Calculated properties

| formula | case | theory | net spin on the atom (in its Voronoi cell) [electrons] |
|---|---|---|---|
| silicon (Si) | C-C pair ($\mathrm{C_{i}}$–$\mathrm{C_{i}}$), charge -1, spin 1/2, about Cs symmetry, nucleus: Si with 4 Si at 2.32 to 2.36 Å, 3.43 Å from the atom with the most spin, mean of 2 alike | PBEsol on HSE06 geometries | 0.045 |
| 4H-silicon carbide | vacancy-F pair (VC–FC), 4H polytype, charge 0, spin 1/2, on the quasi-cubic site of C and the quasi-cubic site of C, about C1 symmetry, nucleus: Si with 3 C at 1.88 to 1.96 Å and 1 Si at 2.43 Å, 2.96 Å from the atom with the most spin | DD-PBE0 on HSE06 geometries | 0.034 |